DFT results

r²SCAN predicts that K1 Na1 O6 V2 (C2/c, #15) has a specific heat cv at 298 K of 0.725 J g⁻¹ K⁻¹. r²SCAN+U predicts that Y3MnO6 (Cmc21) has a specific heat cv at 298 K of 0.478 J g⁻¹ K⁻¹. r²SCAN predicts that C1 Cd1 F1 K1 O3 (P-6c2, #188) has a specific heat cv at 298 K of 0.553 J g⁻¹ K⁻¹. r²SCAN+rVV10 predicts that CH5FO4PSc (P212121, #19) has a specific heat cv at 298 K of 0.978 J g⁻¹ K⁻¹. r²SCAN predicts that F1 In1 O5 Se2 (C2221, #20) has a specific heat cv at 298 K of 0.469 J g⁻¹ K⁻¹. r²SCAN+U gives Nb2 Ni4 O9 (Pbcn, #60) a specific heat cv at 298 K of 0.508 J g⁻¹ K⁻¹. r²SCAN+U+rVV10 gives Cr2 F12 Zn1 (P-1, #2) a specific heat cv at 298 K of 0.746 J g⁻¹ K⁻¹. r²SCAN+U gives Ca1 Ge2 Ni1 O6 (C2/c, #15) a specific heat cv at 298 K of 0.544 J g⁻¹ K⁻¹. r²SCAN predicts that Cu1 Nd3 S7 Si1 (P63, #173) has a specific heat cv at 298 K of 0.358 J g⁻¹ K⁻¹. r²SCAN gives silver selenate (I-42m, #121) a specific heat cv at 298 K of 0.388 J g⁻¹ K⁻¹. r²SCAN predicts that Na1 Nd1 O2 (I41/amd, #141) has a specific heat cv at 298 K of 0.433 J g⁻¹ K⁻¹. r²SCAN gives zincblende zinc selenide (F-43m, #216) a specific heat cv at 298 K of 0.328 J g⁻¹ K⁻¹. r²SCAN predicts that Mg4Sb2O9 (P-3c1) has a specific heat cv at 298 K of 0.560 J g⁻¹ K⁻¹. r²SCAN+rVV10 predicts that Ag1 Cd2 Ga1 Te4 (I-42m, #121) has a specific heat cv at 298 K of 0.212 J g⁻¹ K⁻¹. r²SCAN predicts that Al2 Ca1 P4 Sr2 (C2/m, #12) has a specific heat cv at 298 K of 0.514 J g⁻¹ K⁻¹. r²SCAN gives Al2 Ca1 N4 Si1 (Pmn21, #31) a specific heat cv at 298 K of 0.706 J g⁻¹ K⁻¹. r²SCAN+U+rVV10 gives As4 F18 Fe1 (P21/c, #14) a specific heat cv at 298 K of 0.649 J g⁻¹ K⁻¹. r²SCAN+rVV10 predicts that bismuth pentafluoride (I4/m, #87) has a specific heat cv at 298 K of 0.415 J g⁻¹ K⁻¹. r²SCAN gives Be3N2 (Ia-3) a specific heat cv at 298 K of 1.13 J g⁻¹ K⁻¹. r²SCAN predicts that Be1 Cu1 Ga1 Se3 (Cm, #8) has a specific heat cv at 298 K of 0.356 J g⁻¹ K⁻¹. r²SCAN+rVV10 predicts that In2 S2 Se2 Zn1 (C2, #5) has a specific heat cv at 298 K of 0.315 J g⁻¹ K⁻¹. r²SCAN+rVV10 gives Ge2 S1 Se1 (R3m, #160) a specific heat cv at 298 K of 0.366 J g⁻¹ K⁻¹. r²SCAN predicts that Au1 I4 O12 Rb1 (C2, #5) has a specific heat cv at 298 K of 0.356 J g⁻¹ K⁻¹. r²SCAN predicts that potassium hexafluorotechnetate(IV) (P-3m1, #164) has a specific heat cv at 298 K of 0.666 J g⁻¹ K⁻¹. r²SCAN predicts that SrGe(PO4)2 (C2/c) has a specific heat cv at 298 K of 0.551 J g⁻¹ K⁻¹. r²SCAN predicts that Ba2 Ca1 F8 (Cm, #8) has a specific heat cv at 298 K of 0.539 J g⁻¹ K⁻¹. r²SCAN+rVV10 predicts that Ga3AlSb4 (P-43m) has a specific heat cv at 298 K of 0.259 J g⁻¹ K⁻¹. r²SCAN predicts that Be2SnSiP4 (I-4) has a specific heat cv at 298 K of 0.541 J g⁻¹ K⁻¹. r²SCAN predicts that Pt2 Se3 Tl1 (P-3m1, #164) has a specific heat cv at 298 K of 0.172 J g⁻¹ K⁻¹. r²SCAN predicts that Be1 Cu2 Se4 Si1 (I-42m, #121) has a specific heat cv at 298 K of 0.374 J g⁻¹ K⁻¹. r²SCAN+U predicts that Bi1 In1 Ni2 O6 (R3, #146) has a specific heat cv at 298 K of 0.367 J g⁻¹ K⁻¹. r²SCAN gives Ag2 O12 Sr1 V4 (P4/nbm, #125) a specific heat cv at 298 K of 0.511 J g⁻¹ K⁻¹.